## tetragonal Co2O5S (I4_1/amd)
a test of r2SCAN+rVV10's magnetic order (no splitting calculated) results
HSE06-calculated average altermagnetic (AM) splitting of opposite-spin bands: 0.000 eV

## tetragonal potassium trifluoroferrate(II) (I4/mcm)
a study of an altermagnet's splitting in HSE06 (with r2SCAN+U's k-mesh correction) results
remark: from a coarse k-mesh
HSE06-calculated average altermagnetic (AM) splitting of opposite-spin bands: 0.011 eV